rutile GeO2 in P42/mnm, No. 136 by SevenNet-l3i5 (machine-learned potential) -> lowest q = 0 optical phonon frequency ν_opt (minus sign if imaginary) 155.1 cm^-1
SnSi3Ge4 in P-4m2, +1.6% uniaxial strain along [001], other dimensions held by PET-MAD-S 1.6 (machine-learned potential) -> lowest q = 0 optical phonon frequency ν_opt (minus sign if imaginary) 63.79 cm^-1
trigonal TaNbCN in P3m1, No. 156 by DFT-PBE -> lowest q = 0 optical phonon frequency ν_opt (minus sign if imaginary) 141.5 cm^-1
LiCuAl2 in Fm-3m, on the lattice of LiPdAl2 by DFT (r2SCAN) -> lowest q = 0 optical phonon frequency ν_opt (minus sign if imaginary) 175.6 cm^-1